First-principles data

Crystal & Symmetry & Theory & Remark & Mixing enthalpy with respect to Cmcm BaVN$_{3}$ and Cmcm BaTaN$_{3}$ [meV per atom] \\
\hline
orthorhombic Ba$_{2}$TaVN$_{6}$ & Amm2 & r²SCAN & doubtful: the cell and its end members may not have kept one structure & 12.68 \\